Calculated properties

Q: What does r2SCAN+rVV10 give for a Cl atom (bonded to 2 Zn of the surface) of reacted BCl3 (split into BCl2 (on O and Zn) and Cl (on Zn)) on pristine wurtzite ZnO(10-10) (areal coverage of 0.75 per square nanometer) (remark: other products may be lower)?
A: The shortest Cl(adsorbate)–Zn(surface) bond length is 2.30 angstrom, the maximum Cl–Zn bond distance to the substrate is 2.40 angstrom and the vertical distance above the highest heavy atom of the adsorbate-free surface is 1.8 angstrom.